{"formula": "O atom occupying a grain-boundary interstice in hcp Ru, asymmetric 77° boundary, (9 -5 -4 -3)/(-3 8 -5 -7)", "case": "116 sites prescreened with a machine-learned potential, this one at rank 85 from the most stable, 1.09 solute atoms per square nanometre", "xc": "RPBE", "remark": "not checked against measurements; may depend on the cell's size", "segregation energy vs. lowest-energy bulk site in Ru (E_seg < 0: bound) [eV]": -0.39}